First-principles data

PET-OMAD-S+D3(BJ) (machine-learned potential) predicts that InGaS2 (P63mc) has an E_f of -0.63 eV atom⁻¹. SOGGA predicts that Ba3Rh (Cmcm) (remark: doubtful: it includes the strain energy of another functional's geometry) has an E_f of -0.07 eV atom⁻¹. HSE06 gives the (010) CdZn3S2Se2 surface (Cm) (slab thickness = 7.9 Å) a calculated direct gap Eg,dir of 2.954 eV. MACE-MPA-0 (machine-learned potential) predicts that Ni10AlIn5 (Immm) has a polycrystalline transverse sound velocity of 2.253 km/s and a θD from elastic constants of 312.9 K. PET-OMat-S (machine-learned potential) predicts that Ni3PtS4 (Fmmm) has an atomic volume of 16.6 Å³/atom. HSE06 predicts that the (100) LaRhNiAl2 surface (P4/nmm) (slab thickness = 8.5 Å) has a work function φ of 3.68 eV. GGA-PBEsol predicts that the (10-10) ZrTiGe surface (P-62m) (slab thickness = 18.3 Å) has a calculated E_gap of 0.00 eV. r2SCAN+D3(BJ) predicts that IrPt2S6 (C2/m) has an E_f of -0.47 eV atom⁻¹. rVV10 predicts that the (100) surface of Ti2TaW2Mo4 (C2/m) (12.7 Å film) (remark: doubtful: it includes the strain energy of another functional's geometry) has a surface energy σ of 3.27 J m⁻². LDA predicts that a neutral N interstitial in LaScGa6 (P4/mmm) (supercell of 32 atoms) has a near-Fermi-level density of states (DOS, window half-width ≈ 0.4 eV) of 0.434 states/eV per atom. GGA-PBEsol predicts that Pd2Ni6N (Fm-3m) has an atomic volume of 10.8 Å³/atom. MS1 gives a neutral Ag vacancy in Ca2RuAgO6 (R3) (40-atom cell, from the pure elements) (remark: doubtful: it includes the strain energy of another functional's geometry) an E_form of 1.22 eV. r²SCAN gives Pd7InGe2 (I4/mmm) a near-Fermi-level density of states (DOS, window half-width ≈ 0.2 eV) of 0.288 states/eV per atom. r²SCAN predicts that the (101) Ta4VGe3 surface (I4/mcm) (slab thickness = 11.1 Å) has a work function φ of 4.23 eV. GGA-PBEsol gives a substitutional Sc impurity at the vanadium site in pyrochlore Y2V2O7 (1 of 8 replaced) a substitution energy E_sub of -2.77 eV. HSE06 gives the (10-10) Sc4PdCu2Ga surface (R-3m) (slab thickness = 5.3 Å) a near-Fermi-level density of states (DOS, window half-width ≈ 0.2 eV) of 0.660 states/eV per atom.